Simulation summary

When the reaction PH3(g) → PH2* + H* (dissociative adsorption; PH2 goes to the Si atom and H to the Ge atom) at the two atoms of one dimer (bare Si and bare Ge) on clean Si0.5Ge0.5(001)-(2×1) surface, pseudomorphically strained to Si (−2.0% strain) (lateral cell area of 2.36 nm²) is calculated with rev-vdW-DF2//r2SCAN+rVV10 (remark: r2SCAN+rVV10 missed its lab check on barriers; one random arrangement of the alloy), the activation barrier relative to the adsorbed state is 0.87 eV, the ETS relative to separated reactants is -0.19 eV and the reverse barrier height Eb,rev is 1.31 eV.
When Ni_Ga in CuAu-ordered GaAlAs2 [P-4m2] (alloy with an ordered atomic arrangement) is calculated with r2SCAN with HSE06 band edges (remark: this method missed its lab check on levels), the zero-phonon line for electron capture in charge state 0 is 1.18 eV, the E_rel (e⁻ capture at q = 0) is 0.17 eV, the average phonon energy for electron capture in charge state 0 is 28 meV, the lower-bound Huang-Rhys factor for capture of an electron by the defect with charge 0 is 5.9, the classical barrier for nonradiative electron capture in the 0 charge state is 1.55 eV and the FWHM at 300 K of the luminescence from electron capture by a centre of charge 0 is 0.23 eV.
We ran r²SCAN on an O atom (bonded to 2 In and 1 Ga; 2.84 Å from the defect) at an O vacancy holding one H (charge +1; as H on metal; the missing O was bonded to 2 In and 2 Ga; nearest metals Ga at 1.8 Å, Ga at 2.6 Å, In at 2.7 Å, Ga at 3.5 Å and Ga at 3.5 Å) in amorphous In-Ga oxide (In:Ga = 2:1) (remark: not checked against measurements; a learned potential made the glass; includes a lasting rearrangement of the glass; without the cell's charged background, about 0.2 eV higher per unit of positive charge; with the core hole its sign may differ) and found that its initial-state O 1s core-level shift (CLS) from the mean O binding energy in the defect-free film is 0.13 eV and its initial-state O 1s core-level shift (CLS) from the same atom's binding energy in the pristine structure is 0.12 eV.
We ran HSE06 on r2SCAN+rVV10 geometries on a free-standing Hf0.5Zr0.5O2 slab (parent phase: polar orthorhombic Pca21, orientation: (010), cation layers: 6) (P ∥ c, alternating Hf/Zr planes, ε_biaxial = +3%, clean) (remark: not checked against measurements; it may have no barrier to the lower form; only metastable) and found that its surface formation energy (mean of both faces, relative to the equally strained crystal) is 1.7 J m⁻², its energy above the unstrained bulk P21/c phase is 628.5 meV per cation and its vacuum-level difference ΔE_vac between the two sides (absolute value) is 0.00 eV.
When the reaction Si-C + CH3OH → Si-OCH3 + H-C of one molecule with one Si-C bond in SiBCN (amorphous, 8 at% H, model formula Si28B24N54C8H10) (scissile bond of 1.93 Å chosen to give a low-energy transition structure, attacked Si center bearing 3 N and 1 C, departing C bearing 2 B and 2 Si, angled 95°, 112° and 129° from that bond) is calculated with transition-state theory on r2SCAN+rVV10 (remark: not checked against measurements; the glass is a bond-switching model; no tunnelling or back reaction), the base-10 logarithm of the ZPE-inclusive rate prefactor in s⁻¹ at 25 °C is 13.6, the base-10 logarithm of the ZPE-inclusive rate prefactor in s⁻¹ at 400 °C is 13.5 and the base-10 logarithm of the ZPE-inclusive rate prefactor in s⁻¹ at 900 °C is 13.5.
We ran HSE06-D3(BJ) on r2SCAN+rVV10 geometries on NH3 (one molecule) on free-standing 1H-MoS2 monolayer with a V_MoS6 defect (chemisorbed) (remark: one such state, which may not be the lowest) and found that its total spin moment Ms is 2 Bohr magnetons, its maximum magnitude of an atomic moment opposed to the main moment, PAW-sphere integrated is 0.50 Bohr magnetons, its largest per-atom magnetic moment, absolute size within its PAW sphere is 0.88 Bohr magnetons and its computed occupied–unoccupied gap at the Brillouin-zone centre (74-atom periodic sheet) is 0.77 eV.
We ran r2SCAN ΔSCF on HSE06 geometries on a Hf atom (bonded to 5 O at 2.03 to 2.37 Å and 1 N at 2.12 Å; bonded to the added N; 0.5 Å into the amorphous HfO2 from the interface) at an O vacancy with added N (charge -1; at the interface) in a stack of a-HfO2-coated a-In2O3 (remark: atoms' shifts narrowly missed their lab check; one small model of the interface; the frozen core made Hf's shifts 21% too large in test molecules) and found that its defect-induced shift in the Hf 4f binding energy of the same atom is -0.64 eV.
We ran harmonic transition-state theory on rev-vdW-DF2 on CH2CHCHCH2* → CH2CHCHCH* + H* on the Si-terminated (10-11) surface of hexagonal MoSi2 (remark: this method missed its lab check on barriers) and found that its log10 of the forward rate coefficient in s⁻¹ at 200 °C is 7.7, its log10 of the forward rate coefficient in s⁻¹ at 300 °C is 8.4, its log10 of the forward rate coefficient in s⁻¹ at 400 °C is 9.0, its log10 of the site-normalized backward rate constant in s⁻¹ at unit coverages, 300 °C is 6.2 and its log10 of the probability of reaction per surface impingement from the gas at 300 °C is 0.0.
When N_O–H_i in rhombohedral perovskite lanthanum aluminate (charge 0, C1 symmetry, local vibrational mode: the 2nd highest of 2, a bend or wag of H across its bond to N) is calculated with r²SCAN, the mode frequency (harmonic) is 1022 cm-1.
When a Ga atom (bonded to 4 O; 3.24 Å from the defect) at interstitial H (charge -1; as H on metal; nearest metals Ga at 1.6 Å, Zn at 1.9 Å, Ga at 3.0 Å, Ga at 3.2 Å and Ga at 3.2 Å) in a-GaZnO (Ga:Zn = 5:1) is calculated with HSE06 on r2SCAN geometries (remark: such values missed their lab check; a learned potential made the glass; usually not the lowest form at this charge), the ⁷¹Ga QCC (C_Q) is 12.3 MHz.
We ran transition-state theory with Eckart tunneling on PW6B95-D3(BJ)//ωB97X-D3(BJ) on the formation of RhH2(SH)(CO)3 from RhH(CO)3 and H2S by gas-phase oxidative addition (remark: the same calculation in ωB97M-V missed its lab check on rates; may be far slower at low pressure) and found that its common logarithm of the high-pressure limiting rate coefficient in cm³ molecule⁻¹ s⁻¹ at 100 °C is -20.0, its common logarithm of the high-pressure limiting rate coefficient in cm³ molecule⁻¹ s⁻¹ at 200 °C is -18.6, its common logarithm of the high-pressure limiting rate coefficient in cm³ molecule⁻¹ s⁻¹ at 300 °C is -17.7 and its common logarithm of the high-pressure limiting rate coefficient in cm³ molecule⁻¹ s⁻¹ at 400 °C is -17.0.
We ran binary-encounter-Bethe (BEB) theory on Hartree-Fock orbitals with an ωB97M-V threshold on gaseous SnMe3(iPr) (name: isopropyltrimethyltin) (remark: this method missed its lab check) and found that its σ_max (total electron-impact ionization) is 21.1 Å².
When the reaction Ni(CO)* → Ni* + CO* on Ni-terminated δ-Ni2Si(100) (axes b < a < c) precovered with 15.3 Si per nm² (lateral cell area: 1.05 nm²) is calculated with harmonic transition-state theory on optB88-vdW//rev-vdW-DF2 (remark: the same calculation in rev-vdW-DF2 missed its lab check on clean surfaces' barriers; the barrier may be far too high, as the path may not begin at the reactant's lowest pose), the log10 of the forward rate coefficient in s⁻¹ at 200 °C is 1.8, the log10 of the forward rate coefficient in s⁻¹ at 300 °C is 3.6 and the log10 of the forward rate coefficient in s⁻¹ at 400 °C is 5.0.
We ran transition-state theory on rev-vdW-DF2 on r2SCAN+rVV10 geometries on one Ar atom on free-standing monolayer 1H-MoS2 with two S vacancies, one in each face and as close as they can be (remark: not checked against measurements; bonds of the sheet break open; new bonds form within the sheet; rough, by a factor of ten or more; no tunnelling) and found that its log10 of the number of permeation-barrier crossings per pore per second from feed gas at 1 bar and 25 °C is -98.6 and its log10 of the number of permeation-barrier crossings per pore per second from feed gas at 1 bar and 400 °C is -40.4.
When Ar segregated at the Σ9 (114)[1-10] symmetric tilt grain boundary in bcc Mo (solute swapped for a Mo atom 1.3 Å from the plane of the boundary, one per 0.84 nm² of boundary area) is calculated with r²SCAN (remark: this method missed its lab check), the energy of the segregated solute minus that of the solute on a substitutional site in bulk Mo is -1.52 eV.
We ran LAK on r2SCAN geometries on an O atom (bonded to 2 Ga and 1 Zn at 1.83 to 2.03 Å) (the higher in coupling of 2 such) in a-GaZnO (Ga:Zn = 1:2) (defect-free, melt-quenched sample 6) (remark: such values missed their lab check; a learned potential made the glass) and found that its ¹⁷O quadrupole coupling C_Q (eQV_zz/h) is 5.53 MHz.